Calculations on an H atom (no metal; nearest O at 2.59 and 3.43 Å; H at 0.747 Å) at an O vacancy holding two H (charge +1; as H2; the missing O was bonded to 1 Ga and 2 Zn; nearest metals Ga at 1.8 Å, Zn at 2.6 Å, Zn at 2.8 Å, In at 3.1 Å and Ga at 3.7 Å) in a-InGaZnO4 at a low density of 4.75 g/cm³ with HSE06 on r²SCAN geometries (remark: a learned potential made the glass; the structure isn't a minimum in HSE06; this form is never the stable one in HSE06) yield a net s spin on the atom (in its PAW sphere) of 0.001 electrons.